Relaxed structures from a DFT study of these cases:
- dicarbonyl(methylcyclopentadienyl)(nitrosyl)molybdenum adsorbed on a full inhibitor layer of aniline (bound by aniline → C6H6N* + ½ H2; 4.5 per nm²) on bare TiN(100)
- the reaction Mo(MeCp)(CO)2(NO) → O* + C8H7MoNO2* (Mo(MeCp)(CO)2(NO) = dicarbonyl(methylcyclopentadienyl)(nitrosyl)molybdenum) at a full inhibitor layer of aniline (bound by aniline → C6H6N* + ½ H2; 4.5 per nm²) on bare TiN(100)
- the reaction [C6H6N]* + Mo(MeCp)(CO)2(NO) → [C6H6N]Mo(MeCp)(CO)(NO)* + CO (Mo(MeCp)(CO)2(NO) = dicarbonyl(methylcyclopentadienyl)(nitrosyl)molybdenum) at a full inhibitor layer of aniline (bound by aniline → C6H6N* + ½ H2; 4.5 per nm²) on bare TiN(100)
- dicarbonyl(methylcyclopentadienyl)(nitrosyl)molybdenum adsorbed on a full inhibitor layer of aniline (bound by aniline → C6H6N* + ½ H2; 4.5 per nm²), less one molecule per cell, on bare TiN(100)
- the reaction Mo(MeCp)(CO)2(NO) → O* + C8H7MoNO2* (Mo(MeCp)(CO)2(NO) = dicarbonyl(methylcyclopentadienyl)(nitrosyl)molybdenum) at a full inhibitor layer of aniline (bound by aniline → C6H6N* + ½ H2; 4.5 per nm²), less one molecule per cell, on bare TiN(100)
- the reaction [C6H6N]* + Mo(MeCp)(CO)2(NO) → [C6H6N]Mo(MeCp)(CO)(NO)* + CO (Mo(MeCp)(CO)2(NO) = dicarbonyl(methylcyclopentadienyl)(nitrosyl)molybdenum) at a full inhibitor layer of aniline (bound by aniline → C6H6N* + ½ H2; 4.5 per nm²), less one molecule per cell, on bare TiN(100)

They can include metastable forms and reference structures, such as a clean host or a free molecule. Learned potentials proposed many of the starting structures, and made any amorphous part.

A slab (C50H49MoN88O3Ti80), relaxed in r2SCAN+rVV10 with the first 80 atoms held:
271
Lattice="13.3585 0 0 0 13.3585 0 0 0 30" pbc="T T F"
N 0 0 6
N 6.679 0 6
Ti 4.676 0.668 6
Ti 11.355 0.668 6
N 2.672 1.336 6
N 9.351 1.336 6
Ti 0.668 2.004 6
Ti 7.347 2.004 6
N 5.343 2.672 6
N 12.023 2.672 6
Ti 3.34 3.34 6
Ti 10.019 3.34 6
N 1.336 4.008 6
N 8.015 4.008 6
Ti 6.011 4.676 6
Ti 12.691 4.676 6
N 4.008 5.343 6
N 10.687 5.343 6
Ti 2.004 6.011 6
Ti 8.683 6.011 6
N 0 6.679 6
N 6.679 6.679 6
Ti 4.676 7.347 6
Ti 11.355 7.347 6
N 2.672 8.015 6
N 9.351 8.015 6
Ti 0.668 8.683 6
Ti 7.347 8.683 6
N 5.343 9.351 6
N 12.023 9.351 6
Ti 3.34 10.019 6
Ti 10.019 10.019 6
N 1.336 10.687 6
N 8.015 10.687 6
Ti 6.011 11.355 6
Ti 12.691 11.355 6
N 4.008 12.023 6
N 10.687 12.023 6
Ti 2.004 12.691 6
Ti 8.683 12.691 6
Ti 0 0 8.112
Ti 6.679 0 8.112
N 4.676 0.668 8.112
N 11.355 0.668 8.112
Ti 2.672 1.336 8.112
Ti 9.351 1.336 8.112
N 0.668 2.004 8.112
N 7.347 2.004 8.112
Ti 5.343 2.672 8.112
Ti 12.023 2.672 8.112
N 3.34 3.34 8.112
N 10.019 3.34 8.112
Ti 1.336 4.008 8.112
Ti 8.015 4.008 8.112
N 6.011 4.676 8.112
N 12.691 4.676 8.112
Ti 4.008 5.343 8.112
Ti 10.687 5.343 8.112
N 2.004 6.011 8.112
N 8.683 6.011 8.112
Ti 0 6.679 8.112
Ti 6.679 6.679 8.112
N 4.676 7.347 8.112
N 11.355 7.347 8.112
Ti 2.672 8.015 8.112
Ti 9.351 8.015 8.112
N 0.668 8.683 8.112
N 7.347 8.683 8.112
Ti 5.343 9.351 8.112
Ti 12.023 9.351 8.112
N 3.34 10.019 8.112
N 10.019 10.019 8.112
Ti 1.336 10.687 8.112
Ti 8.015 10.687 8.112
N 6.011 11.355 8.112
N 12.691 11.355 8.112
Ti 4.008 12.023 8.112
Ti 10.687 12.023 8.112
N 2.004 12.691 8.112
N 8.683 12.691 8.112
N 0.003 0.008 10.243
Ti 4.682 0.671 10.227
Ti 11.356 0.661 10.231
N 2.684 1.338 10.241
N 9.347 1.332 10.235
Ti 0.698 2.024 10.225
N 5.344 2.685 10.247
N 12.018 2.675 10.245
Ti 9.989 3.358 10.226
Ti 12.71 4.681 10.225
N 10.679 5.344 10.239
Ti 1.967 5.999 10.243
Ti 8.636 5.997 10.225
Ti 4.699 7.312 10.219
Ti 11.386 7.325 10.219
N 2.677 8.004 10.238
N 9.36 8.007 10.242
Ti 0.671 8.682 10.225
Ti 7.349 8.676 10.217
N 5.336 9.355 10.238
N 12.016 9.35 10.236
Ti 3.3 10.029 10.22
Ti 9.987 10.041 10.225
N 8.018 10.681 10.25
Ti 12.735 11.343 10.224
Ti 6.06 11.368 10.225
N 4.013 12.02 10.244
N 10.694 12.022 10.245
Ti 1.994 12.691 10.237
Ti 8.654 12.68 10.214
N 6.681 0.003 10.25
Ti 7.334 2.002 10.25
Ti 3.335 3.359 10.263
N 1.337 4.008 10.265
N 8.009 3.999 10.267
Ti 6.035 4.685 10.262
N 4.005 5.347 10.26
N 0.001 6.682 10.255
N 6.676 6.679 10.27
N 1.338 10.686 10.256
Ti 0.005 0.014 12.245
Ti 9.351 1.333 12.225
Ti 12.007 2.652 12.238
Ti 10.686 5.357 12.246
Ti 2.655 8.03 12.225
Ti 9.358 8.01 12.222
Ti 5.349 9.344 12.206
Ti 12.036 9.345 12.221
Ti 3.985 12.016 12.235
Ti 10.7 12.031 12.24
N 4.697 0.611 12.258
Ti 2.727 1.366 12.337
N 0.665 1.997 12.292
N 7.355 1.992 12.333
Ti 5.323 2.656 12.304
N 10.031 3.327 12.341
N 3.322 3.41 12.315
N 12.663 4.662 12.323
N 8.691 6.012 12.327
N 4.659 7.373 12.304
N 11.348 7.355 12.315
N 0.671 8.687 12.313
N 7.356 8.686 12.271
N 3.351 10.013 12.349
N 10.028 10.006 12.334
N 6.016 11.333 12.349
N 2.006 12.7 12.349
N 8.713 12.69 12.312
N 11.355 0.666 12.375
Ti 1.313 3.966 12.449
N 6.023 4.703 12.369
Ti 3.991 5.366 12.371
N 1.98 6.023 12.359
N 12.683 11.36 12.358
Ti 8.046 3.991 12.546
Ti 13.339 6.662 12.499
Ti 1.343 10.676 12.522
Ti 8.059 10.669 12.523
Ti 6.657 13.323 12.51
Ti 6.671 6.678 12.576
C 3.828 1.928 14.143
H 9.322 1.536 14.397
O 4.009 5.587 14.43
H 7.215 8.083 14.395
H 10.723 10.607 14.43
N 6.529 0.121 14.455
N 8.099 3.949 14.527
H 10.919 5.348 14.465
N 13.23 6.751 14.491
N 6.766 7.172 14.505
H 2.91 8.519 14.474
N 1.308 10.695 14.511
N 8.045 10.667 14.502
H 1.168 1.079 14.554
O 4.817 2.396 14.568
N 0.925 3.778 14.595
H 5.01 11.24 14.61
H 7.056 0.949 14.727
H 0.465 4.691 14.694
H 7.092 10.831 14.824
H 0.787 11.504 14.833
H 7.674 4.807 14.87
H 0.689 7.208 14.894
C 0.327 1.443 15.132
C 10.941 6.213 15.136
C 0.096 2.831 15.222
N 3.347 4.941 15.254
C 12.144 6.92 15.325
C 8.974 1.841 15.38
C 10.303 10.833 15.403
C 2.55 8.82 15.456
C 5.133 11.795 15.539
C 8.415 3.117 15.57
C 1.756 9.979 15.588
C 8.904 10.842 15.561
C 5.881 12.989 15.553
H 8.934 5.886 15.772
C 6.418 7.08 15.838
C 12.972 0.562 15.932
H 5.907 4.987 15.874
H 13.181 12.859 15.878
C 9.844 6.432 15.957
C 12.442 3.271 16.096
H 12.242 4.334 16.173
H 6.812 9.158 16.176
H 9.544 13.322 16.199
H 12.218 10.934 16.325
C 9.15 0.945 16.419
Mo 2.369 3.999 16.362
H 3.638 7.251 16.417
C 12.205 7.792 16.426
H 3.289 1.031 16.516
C 6.022 5.889 16.461
C 11.15 11.011 16.484
C 3.004 8.117 16.562
C 6.514 8.23 16.647
H 13.131 8.322 16.616
H 4.12 10.311 16.687
C 4.625 11.263 16.717
C 5.982 0.309 16.785
H 6.494 1.261 16.803
C 12.042 1.022 16.852
C 11.775 2.385 16.918
C 8.179 3.483 16.917
C 1.453 10.386 16.906
C 8.41 11.046 16.869
C 9.922 7.306 17.032
H 7.339 11.086 17.031
H 7.823 4.48 17.132
H 0.89 11.303 17.053
C 3.047 1.864 17.157
C 1.305 5.434 17.169
H 4.96 3.022 17.257
C 11.127 7.954 17.276
H 11.521 0.325 17.492
H 11.027 2.761 17.605
C 3.936 2.902 17.579
C 8.842 1.305 17.724
H 9.063 7.459 17.673
H 0.946 1.438 17.76
C 5.802 5.855 17.832
C 2.672 8.531 17.847
C 10.648 11.216 17.763
C 1.83 2.047 17.859
O 0.776 6.194 17.859
C 9.267 11.221 17.941
C 4.794 11.915 17.931
C 5.461 13.138 17.949
C 8.388 2.598 17.962
C 6.26 8.197 18.003
C 1.891 9.67 18.006
H 11.222 8.615 18.128
H 5.57 4.907 18.298
H 8.969 0.595 18.531
C 3.237 3.725 18.51
C 5.915 6.996 18.617
H 6.343 9.111 18.581
H 11.318 11.338 18.606
C 1.93 3.168 18.696
H 3.022 7.971 18.704
H 4.392 11.483 18.84
H 5.571 0.332 18.876
H 8.845 11.371 18.929
H 8.181 2.927 18.975
H 3.621 4.582 19.041
H 1.634 10.02 19
H 13.252 3.473 19.291
C 0.903 3.623 19.677
H 5.743 6.948 19.686
H 1.022 4.675 19.93
H 0.996 3.043 20.6

A slab (C49H49MoN88O2Ti80), relaxed in r2SCAN+rVV10 with the first 80 atoms held:
269
Lattice="13.3585 0 0 0 13.3585 0 0 0 30" pbc="T T F"
N 0 0 6
N 6.679 0 6
Ti 4.676 0.668 6
Ti 11.355 0.668 6
N 2.672 1.336 6
N 9.351 1.336 6
Ti 0.668 2.004 6
Ti 7.347 2.004 6
N 5.343 2.672 6
N 12.023 2.672 6
Ti 3.34 3.34 6
Ti 10.019 3.34 6
N 1.336 4.008 6
N 8.015 4.008 6
Ti 6.011 4.676 6
Ti 12.691 4.676 6
N 4.008 5.343 6
N 10.687 5.343 6
Ti 2.004 6.011 6
Ti 8.683 6.011 6
N 0 6.679 6
N 6.679 6.679 6
Ti 4.676 7.347 6
Ti 11.355 7.347 6
N 2.672 8.015 6
N 9.351 8.015 6
Ti 0.668 8.683 6
Ti 7.347 8.683 6
N 5.343 9.351 6
N 12.023 9.351 6
Ti 3.34 10.019 6
Ti 10.019 10.019 6
N 1.336 10.687 6
N 8.015 10.687 6
Ti 6.011 11.355 6
Ti 12.691 11.355 6
N 4.008 12.023 6
N 10.687 12.023 6
Ti 2.004 12.691 6
Ti 8.683 12.691 6
Ti 0 0 8.112
Ti 6.679 0 8.112
N 4.676 0.668 8.112
N 11.355 0.668 8.112
Ti 2.672 1.336 8.112
Ti 9.351 1.336 8.112
N 0.668 2.004 8.112
N 7.347 2.004 8.112
Ti 5.343 2.672 8.112
Ti 12.023 2.672 8.112
N 3.34 3.34 8.112
N 10.019 3.34 8.112
Ti 1.336 4.008 8.112
Ti 8.015 4.008 8.112
N 6.011 4.676 8.112
N 12.691 4.676 8.112
Ti 4.008 5.343 8.112
Ti 10.687 5.343 8.112
N 2.004 6.011 8.112
N 8.683 6.011 8.112
Ti 0 6.679 8.112
Ti 6.679 6.679 8.112
N 4.676 7.347 8.112
N 11.355 7.347 8.112
Ti 2.672 8.015 8.112
Ti 9.351 8.015 8.112
N 0.668 8.683 8.112
N 7.347 8.683 8.112
Ti 5.343 9.351 8.112
Ti 12.023 9.351 8.112
N 3.34 10.019 8.112
N 10.019 10.019 8.112
Ti 1.336 10.687 8.112
Ti 8.015 10.687 8.112
N 6.011 11.355 8.112
N 12.691 11.355 8.112
Ti 4.008 12.023 8.112
Ti 10.687 12.023 8.112
N 2.004 12.691 8.112
N 8.683 12.691 8.112
N 13.356 0.005 10.231
Ti 4.703 0.657 10.222
Ti 11.346 0.66 10.231
N 2.682 1.338 10.238
N 9.348 1.332 10.237
Ti 0.676 2.029 10.21
Ti 7.35 2 10.244
N 5.342 2.683 10.246
N 12.012 2.676 10.242
Ti 3.329 3.375 10.24
Ti 9.99 3.358 10.228
Ti 6.045 4.695 10.245
Ti 12.716 4.68 10.227
N 10.682 5.344 10.241
Ti 1.963 5.998 10.242
Ti 8.638 5.999 10.224
Ti 4.702 7.312 10.22
Ti 11.389 7.326 10.221
N 2.679 8.006 10.239
N 9.361 8.007 10.239
Ti 0.675 8.685 10.23
Ti 7.349 8.676 10.221
N 12.017 9.348 10.235
N 5.338 9.356 10.24
Ti 3.308 10.033 10.223
Ti 9.986 10.041 10.22
Ti 12.731 11.339 10.22
Ti 6.058 11.372 10.23
N 4.016 12.022 10.242
N 10.688 12.022 10.245
Ti 1.989 12.673 10.224
Ti 8.643 12.683 10.22
N 6.678 0.006 10.262
N 1.336 4.007 10.267
N 8.013 4 10.264
N 4.005 5.347 10.252
N 0.002 6.682 10.257
N 6.68 6.682 10.27
N 1.339 10.682 10.259
N 8.016 10.682 10.253
Ti 13.35 0.005 12.224
Ti 9.345 1.332 12.236
Ti 2.682 1.353 12.22
Ti 12.009 2.65 12.236
Ti 5.342 2.674 12.235
Ti 10.691 5.356 12.246
Ti 2.657 8.036 12.225
Ti 9.358 8.01 12.217
Ti 5.354 9.344 12.212
Ti 12.044 9.342 12.22
Ti 3.988 12.025 12.235
Ti 10.697 12.032 12.238
N 4.652 0.671 12.328
N 0.666 1.99 12.281
N 7.343 1.996 12.34
N 10.03 3.332 12.342
N 12.665 4.66 12.324
Ti 3.999 5.376 12.331
N 1.985 6.013 12.345
N 8.696 6.016 12.325
N 4.673 7.376 12.293
N 11.353 7.354 12.329
N 0.675 8.69 12.325
N 7.359 8.684 12.284
N 3.355 10.016 12.348
N 10.028 10.005 12.315
N 8.705 12.692 12.322
N 11.352 0.663 12.375
N 3.347 3.335 12.366
N 6.016 4.694 12.369
N 6.016 11.345 12.356
N 12.679 11.358 12.351
N 2.005 12.712 12.353
Ti 1.309 3.95 12.457
Ti 8.046 3.999 12.537
Ti 13.348 6.651 12.513
Ti 1.352 10.686 12.525
Ti 8.064 10.674 12.535
Ti 6.648 13.334 12.546
Ti 6.672 6.679 12.598
H 0.768 1.027 14.408
H 9.584 1.726 14.371
O 4.009 5.831 14.372
H 7.368 7.965 14.429
H 10.806 10.496 14.351
N 6.58 0.074 14.506
N 8.074 3.97 14.525
H 10.949 5.349 14.478
N 13.3 6.69 14.504
N 6.83 7.103 14.54
H 2.807 8.477 14.49
N 8.133 10.644 14.511
N 1.36 10.758 14.519
N 0.903 3.724 14.594
H 5.027 11.209 14.578
H 3.234 0.781 14.698
H 7.192 0.831 14.813
H 0.556 4.675 14.769
H 0.937 11.623 14.845
H 7.622 4.811 14.878
H 0.781 7.114 14.898
H 7.192 10.792 14.875
H 5.351 2.474 14.965
N 3.399 4.978 15.028
C 0.116 1.448 15.164
C 11.027 6.157 15.211
C 9.15 1.939 15.346
C 0.078 2.843 15.328
C 10.428 10.734 15.336
C 12.262 6.806 15.405
C 3.443 1.429 15.54
C 2.451 8.794 15.468
C 9.036 10.802 15.537
C 5.212 11.684 15.539
C 8.456 3.149 15.555
C 1.743 10.005 15.597
C 6.002 12.849 15.606
C 4.582 2.266 15.699
Mo 2.723 3.638 15.916
H 5.654 5.072 15.914
H 9.024 5.87 15.883
C 6.471 7.063 15.877
H 12.926 12.891 15.96
C 12.874 0.606 16.095
C 9.963 6.366 16.076
H 9.904 0.113 16.154
H 7.251 9.026 16.237
H 12.376 10.733 16.193
C 9.41 1.051 16.375
C 12.664 3.348 16.396
H 3.393 7.134 16.43
C 11.319 10.867 16.389
H 12.59 4.422 16.525
C 5.861 5.961 16.494
C 12.406 7.571 16.577
C 2.819 8.041 16.573
H 4.176 10.16 16.616
C 6.747 8.181 16.688
C 4.722 11.087 16.694
C 2.781 1.38 16.808
H 0.004 8.039 16.779
C 6.205 0.049 16.883
C 8.161 3.467 16.9
C 1.46 10.429 16.915
C 8.597 11.025 16.861
H 1.88 0.832 17.037
H 6.784 0.956 16.958
C 4.605 2.737 17.035
H 7.681 4.414 17.118
H 7.534 11.086 17.06
H 0.971 11.388 17.06
C 12.228 1.121 17.204
C 10.107 7.174 17.198
C 12.1 2.504 17.33
C 1.941 4.724 17.358
H 5.373 3.355 17.469
C 11.351 7.739 17.457
C 9.058 1.366 17.682
C 3.494 2.18 17.724
C 10.87 11.103 17.682
C 5.503 6.012 17.836
H 11.783 0.455 17.931
C 8.466 2.599 17.934
H 9.269 7.333 17.864
C 2.49 8.461 17.858
C 9.496 11.175 17.902
C 4.95 11.647 17.944
C 6.408 8.218 18.026
C 1.816 9.668 18.014
C 5.687 12.826 18.023
H 11.546 2.927 18.159
H 4.989 5.167 18.28
O 1.633 5.319 18.302
H 11.498 8.342 18.346
H 9.256 0.665 18.483
H 11.572 11.191 18.503
C 5.769 7.131 18.615
H 6.637 9.106 18.605
H 2.768 7.861 18.713
H 4.557 11.168 18.833
H 9.113 11.344 18.903
H 8.218 2.886 18.951
H 1.575 10.031 19.008
H 5.876 13.294 18.985
C 3.18 2.348 19.171
H 2.113 2.23 19.361
H 3.487 3.328 19.538
H 5.482 7.154 19.659
H 3.711 1.587 19.75
